DFT results

[r2SCAN] Pt2S3Te [P3m1], neutral Pt interstitial, 24-atom cell, from the pure elements (remark: doubtful: it includes the strain energy of another functional's geometry): formation energy E_f = 2.65 eV
[PBE] MoFeAs2 [#31], (100)-oriented surface, 6.7 Å thin film: density of states N(E) averaged over approximately E_F ± 0.2 eV = 0.821 states/eV per atom, spin polarization P close to the Fermi level = -18.61 %, largest local spin magnetic moment μ_spin = 2.316 μB
[r2SCAN] calcium boride [#221], (110)-oriented surface, 8.8 Å thin film: surface formation energy = 3.13 J/m^2
[HSE06@PBE] 2H-SiGe, (10-10)-oriented surface, slab thickness 6.8 Å, H-passivated: E_vac − E_CBM = 3.20 eV